{"formula": "A-type La2O3", "case": "Si substituting for La, charge 0, spin 1/2, about Cs symmetry, nucleus: Si with 4 O at 1.65 to 1.68 Å, part of the defect, 3.95 Å from the atom with the most spin", "xc": "PBEsol on HSE06 geometries", "remark": "this charge is never the stable one; probably depends on the cell's size", "net spin on the atom (in its Voronoi cell) [electrons]": 0.004}
{"formula": "hydroxylated monoclinic HfO2(-111), with 2.3 terminal OH, 2.3 bridging OH and 2.3 H2O per nm²", "case": "Cl atom (bonded to Mo) of intact adsorbed MoO2Cl2, coverage 0.76 per nm²", "xc": "HSE06 ΔSCF on r²SCAN+rVV10 geometries", "remark": "its lab check passed, but had no case like this; a bond of the surface opens", "core-level Cl 2p3/2 binding energy (from the vacuum level of the adsorbate-free surface, calibrated to one measured line) [eV]": 203.86}
{"formula": "O-transfer step from adsorbed CHCCHO to the Rh(100) surface, CHCCHO* → CHCCH* + O*", "xc": "harmonic transition-state theory on optB88-vdW//rev-vdW-DF2", "remark": "the same calculation in rev-vdW-DF2 missed its lab check on barriers", "log10 of the forward rate constant in s⁻¹ (200 °C)": 1.7, "log10 of the forward rate constant in s⁻¹ (300 °C)": 3.7, "log10 of the forward rate constant in s⁻¹ (400 °C)": 5.1, "log10 of the backward rate constant in s⁻¹ (300 °C, per site at unit coverages)": 4.1, "log10 of the reaction probability per collision from the gas (300 °C)": 0.0}
{"formula": "α-cristobalite SiO2(101) slab bearing 4.9 single silanols (≡Si-OH) per square nanometer of surface", "case": "band of the O-H stretch of hydrogen-bonded OH bonded to Si (the lower in wavenumber of 2 such; one mode per cell) at the reacting site before the step In-O-H* + HfCl4 → In-O-HfCl3* + HCl (earlier: InMe3 binds at O-H and loses Me as CH4, then H2O replaces the grafted group's Me with OH, releasing CH4 (twice)), supercell cross-section 1.6 nm²", "xc": "GGA-PBEsol", "mean length of the stretching bonds [Å]": 1.005}
{"formula": "α-Al2O3", "sg": "R-3c", "case": "Ca on Al's site next to a vacancy of O, charge +1, atom: O with 3 Al at 1.82 to 1.90 Å and 1 Ca at 2.49 Å, 2.5 Å from the defect", "xc": "HSE06 ΔSCF on r²SCAN geometries", "remark": "such values missed their lab check", "core-level O 1s binding-energy shift (relative to the perfect crystal) [eV]": -0.49}
{"formula": "Al2SbAs", "sg": "P-4m2, no. 115", "case": "Ba substituting for Al, ordered phase of the alloy", "xc": "HSE", "remark": "not checked against measurements", "zero phonon line (electron capture at charge 0) [eV]": 0.77, "relaxation energy (electron capture at charge 0) [eV]": 0.32, "mean phonon energy (electron capture at charge 0) [meV]": 22, "classical barrier to nonradiative capture (electron capture at charge 0) [eV]": 0.16, "emission peak if radiative (electron capture at charge 0) [eV]": 0.45, "emission width at 300 K (electron capture at charge 0) [eV]": 0.31}
{"formula": "InGaZnO4", "sg": "P2/m", "case": "W on In's site, Ga and Zn ordered in rows, charge +1, spin 1, on the In site with 6 O at a mean 2.19 Å, about C2h symmetry, nucleus: O with 1 Ga at 1.99 Å, 1 W at 2.12 Å and 2 In at 2.24 Å, 2.12 Å from the atom with the most spin, mean of 2 alike", "xc": "DD-PBE0 on HSE06 geometries", "remark": "sensitive to the k-mesh", "isotropic ¹⁷O hyperfine coupling a [MHz]": 0.35, "axial ¹⁷O hyperfine coupling b (A∥ = a + 2b) [MHz]": 1.70, "quadrupole coupling eQVzz/h of ¹⁷O [MHz]": 1.60, "net spin on the atom (in its Voronoi cell) [electrons]": 0.059}
{"formula": "BN", "sg": "F-43m, no. 216", "case": "S substituting for N paired with O substituting for N, defect charge of 0", "xc": "r²SCAN", "remark": "such values missed their lab check, which had only other elements", "initial-state B 1s binding-energy shift from the perfect crystal (one atom 5.0 Å from the defect's centre) [eV]": -0.65}